Calculated properties

monoclinic HfSn₄S₈Se₂ in C2/m, under biaxial strain of +3% in the (001) plane
functional: rev-vdW-DF2
volume per atom: 24.3 A^3/atom

tetragonal Na₂CdGeO₄ in I-4
functional: MACE-MPA-0 (machine-learned potential)
formation enthalpy: -1.74 eV per atom

orthorhombic InAgO in Cmme, P = 2.5 GPa
functional: r2SCAN meta-GGA
length of lattice vector a: 6.895 Å
cell length b: 8.711 Å
c lattice constant: 3.472 Å
ρ: 7.603 g/cm³
avg. NN distance r_NN: 2.175 Å
average distance from the Ag site to its 2 nearest neighbors: 2.151 Å

AgZnInSe3 in Cm
functional: MACE-MPA-0+D3(BJ) (machine-learned potential)
G_VRH: 13.03 GPa
polycrystalline Young's modulus (Hill): 36.10 GPa
ν_VRH: 0.386
longitudinal wave speed c_L in a polycrystal: 3.540 km s⁻¹
S-wave velocity of the polycrystalline material: 1.527 km s⁻¹
θ_D from elastic constants: 173.3 K

tetragonal Ge₇Si in P-4m2, under biaxial strain of -1.6% in the (001) plane
functional: r2SCAN meta-GGA
total energy per atom referenced to zero strain: 5.754 meV atom⁻¹
avg. in-plane stress (+ = tension): -2.355 GPa

Rb2MnFeC6N6 in Fm-3m, +0.5% uniaxial strain along [111]
functional: AM05
net spin moment: 0.06 Bohr magnetons per atom

cubic Ti₃Sn in Pm-3m
functional: HSE06 hybrid DFT
volume per atom: 17.8 A^3/atom

tetragonal Ba₂AgLiTe₂F₂ in P-4m2
functional: HLE16
hole effective mass m_h* harmonically averaged over directions: 0.849 m0